First-principles data

Compound, Symmetry, Functional, Formation energy [eV/atom]
Ni4Al4SnGe, P3m1, PBE, -0.5